Calculated properties

crystal  space group  system  method  remark  result
tetragonal AgCuIn2Te4  I-4  -  r2SCAN+rVV10  -  rms displacement at 298 K (Te, c) 0.124 Å; rms displacement at 298 K (Te, perpendicular to c) 0.123 Å
orthorhombic Ga5As2PS3  Pmm2  -  r2SCAN + spin-orbit coupling  -  undoped Seebeck coefficient (a, 900 K) -269 μV/K; undoped Seebeck coefficient (b, 900 K) -992 μV/K; undoped Seebeck coefficient (c, 900 K) -817 μV/K
monoclinic Sr2CaMgSe4  P2/m  holes in the valence band  r2SCAN + spin-orbit coupling  -  Seebeck coefficient at 900 K (doping 1e+18 per cm³) 650 μV/K; Seebeck coefficient at 900 K (doping 1e+19 per cm³) 452 μV/K; Seebeck coefficient at 900 K (doping 1e+20 per cm³) 261 μV/K; Seebeck coefficient at 900 K (doping 1e+21 per cm³) 106 μV/K
HfTeS4  C2/m  -  r2SCAN+rVV10  has imaginary modes; without LO-TO splitting  highest zone-center phonon frequency 325 cm⁻¹